Calculated properties

Within PBEsol on HSE06 geometries, N_O in o-HfO2 (Pca21) (charge +2, spin 1/2, on the O site with 3 Hf at a mean 2.10 Å, about C1 symmetry, nucleus: O with 1 N at 1.39 Å and 3 Hf at 2.21 to 2.42 Å, 1.39 Å from the atom with the most spin) (remark: the electron may be partly the host's own) is found to have an a_iso(¹⁷O) of -4.66 MHz, an anisotropic ¹⁷O hyperfine coupling constant b (A∥ = a + 2b) of -24.8 MHz, a CQ(¹⁷O) of -10.4 MHz and an integrated spin magnetization in the atom's Voronoi volume of 0.145 electrons.
Within HSE06, C on Si's site next to Ge on Si's site in α-quartz SiO2 (P3221) (charge -1, spin 1/2, about C1 symmetry, nucleus: O with 1 Si at 1.58 Å and 1 Ge at 1.80 Å, 1.8 Å from the atom with the most spin) (remark: this charge is never the stable one) is found to have an a_iso(¹⁷O) of -65.9 MHz, an anisotropic ¹⁷O hyperfine coupling constant b (A∥ = a + 2b) of -4.05 MHz, a CQ(¹⁷O) of -6.40 MHz, an asymmetry parameter η of 0.23, an integrated spin magnetization in the atom's Voronoi volume of 0.028 electrons and a s-projected spin magnetization within the atom's PAW sphere of 0.007 electrons.
Within r²SCAN on HSE06 geometries, the H_i-H_i complex in α-Al2O3 (charge -1, spin 1/2, about C1 symmetry, nucleus: O with 4 Al at 1.86 to 2.11 Å and 1 H at 2.02 Å, 2.02 Å from the atom with the most spin) (remark: this charge is never the stable one; in a test radical the isotropic part was over 25% off the all-electron value) is found to have an a_iso(¹⁷O) of -42.5 MHz and an anisotropic ¹⁷O hyperfine coupling constant b (A∥ = a + 2b) of -11.2 MHz.
Within HSE06, the In_Zn-V_Zn complex in wurtzite ZnO (charge +1, spin 1, about Cs symmetry, nucleus: O with 4 Zn at 1.95 to 1.98 Å, 3.01 Å from the atom with the most spin, mean of 2 alike) is found to have an a_iso(¹⁷O) of -2.22 MHz, an anisotropic ¹⁷O hyperfine coupling constant b (A∥ = a + 2b) of -3.08 MHz, a CQ(¹⁷O) of -0.59 MHz, an asymmetry parameter η of 0.66, an integrated spin magnetization in the atom's Voronoi volume of 0.033 electrons and a s-projected spin magnetization within the atom's PAW sphere of 0.001 electrons.